Simulation summary

crystal  space group  system  functional  remark  result
tetragonal (P42/nmc) ZrO2 with Sc on 6.25% of the cation sites and compensating vacancies on 1.56% of the O sites  -  clamped to the polar phase's (001) plane at -2% biaxial strain, in its own lowest orientation, one quasi-random Zr30Sc2O63 cell  DFT-LDA  not checked against measurements  orientationally averaged ε_∞ 5.56
clean Ru(0001) surface  -  reaction TiCl4 → TiCl3* + Cl* at a full inhibitor layer of acetic acid (bound by AcOH → C2H3O2* + ½ H2; 7.6 per nm²), less one molecule per cell,, 1.57 nm² cell, gas at 10 Pa  transition-state theory on r²SCAN+rVV10  not checked against measurements; from a constrained structure, not a true saddle; includes a rearrangement of the surface; the top may be a constrained point on the way into the layer; with estimated vibrations  log₁₀ of the Arrhenius prefactor for the surface reaction starting from the adsorbed state, in s⁻¹, at 250 °C 13.0; decadic logarithm of the rate coefficient in s⁻¹ for reaction out of the adsorbed state at 250 °C 8.9
the reaction CHCHCHCCH* → CHCHCH* + CHC* on Al-terminated RuAl(100)  -  -  rev-vdW-DF2  -  d_TS(C–C) of the breaking bond 2.29 Å; ν‡ (magnitude of the imaginary frequency, fixed slab) 266 cm⁻¹; net adsorbate charge at the transition state from Bader analysis -3.32 e; ΔZPE‡ (forward) -0.09 eV
clean NiSi(010) (Pnma setting, b the shortest axis)  -  reacted SF6 (split into F3S (on Ni) and 3 × F (on Si)), coverage 0.89 per nm²  r²SCAN on r²SCAN+rVV10 geometries  the thin slab distorts; the surface is metastable, as it has a lower form; other products may be lower  Φ (with adsorbate) 5.02 eV
amorphous Al2O3 film surface with an areal OH density of 7.2/nm²  -  MoO2Cl2 adsorbed on a full inhibitor layer of hexafluoroacetylacetone (enol) (bound by Hhfac + OH* → C5HO2F6* + H2O; 2.7 per nm²), less one molecule per cell,, 1.11 nm² cell, gas at 10 Pa  transition-state theory on rev-vdW-DF2//r²SCAN+rVV10  not checked against measurements; one patch of a glass that a learned potential made; the slab has a lower form; with estimated vibrations  log10 of the equilibrium site occupancy (fraction of sites) by the intact molecule at 400 °C, neglecting reactions -12.0
monoclinic HfO2  P21/c  interstitial O, charge +1, spin 1/2, about C1 symmetry, nucleus: Hf with 7 O at 2.05 to 2.26 Å, 3.22 Å from the atom with the most spin  HSE06 hybrid DFT  the isotropic part lacks core polarization  ¹⁷⁷Hf HFC principal value A_ii (lowest in magnitude) -4.95 MHz; ¹⁷⁷Hf A-tensor eigenvalue of intermediate magnitude -5.86 MHz; ¹⁷⁷Hf HFC principal value A_ii (greatest in magnitude) -6.34 MHz
SrF2 (111)  -  reaction Sr* + 2 F* + Zn(C2H5)2(g) → Sr vacancy + SrF(C2H5)(g) + ZnF(C2H5)(g) at a top Sr atom (originally bonded to 7 F), 1.29 nm² cell  rev-vdW-DF2//r²SCAN+rVV10  r2SCAN+rVV10 missed its lab check on which materials etch  overall reaction energy per removed atom 7.79 eV
BCl adsorbed on Mo(110)  -  -  rev-vdW-DF2  this method missed its lab check  ΔE_f (vs. BH3(g), HCl(g), H2(g)) -2.41 eV
(101)-oriented α-cristobalite SiO2 with a single-silanol surface concentration of 4.9 × 10¹⁴ cm⁻²  -  surface O atom (bonded to Si, and to Si of the adsorbate; 0.4 Å below the adsorbate-free surface's top heavy atom) beside the adsorbed product of the step O-Si(nPr)(OMe)2* + H2O → O-Si(nPr)(OH)(OMe)* + MeOH (earlier: Si(nPr)(OMe)3 binds at O-H and loses OMe as MeOH), coverage 0.61 per nm²  r²SCAN on r²SCAN+rVV10 geometries  the product may have lower forms  ground-state QTAIM charge of O -1.64 e; Bader charge on O in the core-hole state, including the charge of the hole -0.92 e
β-Sn symmetric tilt GB (rotation axis [010], GB plane (103))  -  -  r2SCAN meta-GGA  not checked against measurements  W_sep (perfect crystal, cleaved on the boundary planes) 0.88 J/m2
tetragonal (P42/nmc) phase of HfO2 doped with Y on 12.5% of cation sites, with 3.12% of the O sites vacant for charge compensation  -  clamped to the polar phase's (001) plane at 0% biaxial strain, in its own lowest orientation, one quasi-random Hf28Y4O62 cell  DFT-LDA  not checked against measurements; the tetragonal cell is distorted, and is tetragonal only on average  orientationally averaged ε_∞ 5.02
single-atom N adsorbate on the Si termination of tetragonal WSi2(112)  -  -  rev-vdW-DF2  -  d_min(N–Si), adsorbate N to surface Si 1.73 Å; d_min(N–W), adsorbate N to surface W 2.16 Å
clean TiN(100)  -  intact adsorbed thiophene, coverage 0.86 per nm²  r²SCAN on r²SCAN+rVV10 geometries  -  Φ (with adsorbate) 3.22 eV
amorphous InGaZnO4 (cooled at 3 K/ps)  -  In atom (bonded to 6 O; 3.24 Å from the defect) at interstitial H (charge -1; as H on metal; nearest metals In at 1.8 Å, Ga at 2.7 Å, Zn at 2.9 Å, Ga at 2.9 Å and In at 2.9 Å)  r2SCAN meta-GGA  such values missed their lab check, which had only other elements; a learned potential made the glass; usually not the lowest form at this charge; includes a lasting rearrangement of the glass  ¹¹⁵In C_Q 218 MHz; asymmetry parameter η of the electric field gradient tensor 0.54
IrAl(001)/PbTiO3(001)/IrAl(001) capacitor (P4mm film, Ir-terminated electrodes) under short-circuit boundary conditions  -  17 cation planes thick, ending in PbO, CsCl-type IrAl strained to fit the film, abrupt single-domain model  RPBE on r²SCAN+rVV10 geometries  the same calculation in HSE06 missed its lab check; the electrode is strained by up to 8.3%; sensitive to the k-mesh  E_C − E_F at the interface that the polarisation points away from 0.70 eV; electron SBH at the interface on the head side of the polarization vector 0.67 eV; hole Schottky barrier height with polarization pointing away from the interface 1.07 eV; hole SBH at the interface on the head side of the polarization vector 1.11 eV
ZnSe  #216  antiphase boundary on (110), after sliding sideways from the ideal structure, under 3% tensile strain along the plane's normal, counting the work against that constant stress  r2SCAN meta-GGA  not checked against measurements  planar fault energy 1887 mJ/m²
gaseous AcOEt  -  name: ethyl acetate  PBE0-D3(BJ)//ωB97X-D3(BJ)  not checked against measurements; not a one-electron transition, so may not be a spectrum's first strong band; the ion is at best metastable  vertical electron detachment energy of the weakly bound anionic fragment complex 3.51 eV
gas-phase dissociative ionization e⁻ + acac → CH3C(O)CHCO⁺ + CH3 + 2 e⁻  -  parent molecule: the neutral radical of the acetylacetonato ligand  B2GP-PLYP-D3(BJ)//ωB97X-D3(BJ)  not checked against measurements  thermochemical threshold E_th(0 K) 10.59 eV
MoN  #62  hydrogen interstitial migration  RPBE on rescaled r²SCAN geometries  not checked against measurements  classical (100) in-plane migration barrier (no ZPE) 0.69 eV; diffusion barrier in the (100) plane with r2SCAN zero-point correction 0.73 eV
surface dissociation step CH3CH2CH3* + * → CH3CH2CH2* + H* on Hf/N-terminated HfN(100)  -  -  RPBE//rev-vdW-DF2  the program warned about an electronic state; the reactant is unbound in this method, so this means little  activation barrier relative to the adsorbed reactant 1.44 eV
bare Si(100), with buckled dimers (p(2×2))  -  O atom (bonded to C) of intact adsorbed CO, coverage 0.85 per nm²  r²SCAN ΔSCF on r²SCAN+rVV10 geometries  less sure, as electrons probably drifted into a level that the hole pulls down  BE(O 1s) relative to E_vac of the surface prior to adsorption (single-line experimental calibration) 538.56 eV
fcc Cu bicrystal with an asymmetric 52.2° Σ75 boundary (3 -4 0)∥(2 -11 10) and interstitial S at the boundary  -  site ranked 45 of 62 from the most stable by a learned potential, 1.04 solute atoms per nm²  LAK + Landauer transport  the same calculation in r2SCAN missed its lab check on pure metals' clean boundaries; the solute changed the boundary's structure  Δγ_GB (specific resistance change from the clean GB) 0.112 fΩ m²; area-specific resistance 0.314 fΩ m²; average electron reflection coefficient 26.8 %; conductance per area from the Landauer formula 0.8534 ×10¹⁵ S/m²
thermal ALD of Ir on Ir(111) from Ir(EtCp)(chd), then O2, then NH3  -  doses: 10 Pa for 2 s then 100 Pa for 10 s then 100 Pa for 10 s, with 5 s purges, chd: 1,3-cyclohexadiene  a mean-field microkinetic model on r²SCAN+rVV10//rev-vdW-DF2 (worse than guessing on published processes)  this model missed its lab check; the model has no sink for the precursor's carbon, so any that stays limits growth; no growth of Ir, with solid C favoured; that may be false, as this functional puts deposition too far uphill  net areal density of Ir atoms added per cycle at 100 °C 0.00 atoms/nm²; net areal density of Ir atoms added per cycle at 200 °C 0.00 atoms/nm²
amorphous multicomponent oxide with In, Ga and Zn cations in a mole ratio of 2:1:2  -  In atom (with a share of the trapped electrons; neighbours O at 2.15, 2.15, 2.17 and 2.20 Å; nearest metal Zn at 2.73 Å; 1.88 Å from the defect) at an O vacancy (charge 0; the missing O was bonded to 1 In, 1 Ga and 2 Zn; nearest metals Zn at 1.5 Å, Ga at 1.7 Å, In at 1.9 Å, Zn at 2.6 Å and Zn at 3.6 Å)  r²SCAN ΔSCF  not checked against measurements; a learned potential made the glass  XPS chemical shift ΔE_b of the In 3d level relative to its mean in the defect-free film -0.18 eV